First-principles data

At the DFT (PBEsol) level, IrF4 (Fdd2) (+0.5% biaxial strain in the (100) plane) shows a volume of 13 Å³ per atom.